Computed values

1. GaLiGeSe4 (space group I-4, no. 82): r2SCAN+rVV10 net magnetic moment μ 0.0 μB/atom
2. Ba4As2Se (space group Pnma, no. 62): DFT-r2SCAN net magnetic moment μ 0.0 μB/atom
3. CsAlTeS (space group Cc): r2SCAN+rVV10 net magnetic moment μ 0.0 μB/atom
4. calcium carbonate (space group R3m, no. 160): DFT-r2SCAN net magnetic moment μ 0.0 μB/atom
5. Zr22UCaO24N16 (space group Pm, no. 6): r2SCANh net magnetic moment μ 0.0 μB/atom
6. Zr3Hf4PbO16 (space group P1, no. 1): DFT-r2SCAN net magnetic moment μ 0.0 μB/atom
7. Sc2CuCsS4 (space group P2/m, no. 10): r2SCAN+rVV10 net magnetic moment μ 0.0 μB/atom
8. Co2GaB2 (space group Immm): DFT-r2SCAN (remark: the magnetic order is undecided) net magnetic moment μ 0.0 μB/atom
9. MoNb4Te4 (space group I4/m, no. 87): r2SCAN+rVV10 net magnetic moment μ 0.0 μB/atom
10. Al7RuRe5 (space group P4/nmm, no. 129): DFT-PBEsol net magnetic moment μ 0.0 μB/atom
11. PaGeTe (space group I4/mmm, no. 139): DFT-r2SCAN (remark: the magnetic order is undecided) net magnetic moment μ 0.0 μB/atom
12. InFeTeO6 (space group P321, no. 150): r2SCAN+rVV10 net magnetic moment μ 0.0 μB/atom